DFT results

At the PBEsol level, an Al2CO(11-20) slab (space group No. 160) (slab thickness = 4.8 Å) shows a mean nearest-neighbour (NN) spacing of 1.853 angstrom, a vertical distance between the film's topmost and bottommost nuclei of 3.550 angstrom and a minimum nearest-neighbour distance of 1.800 angstrom.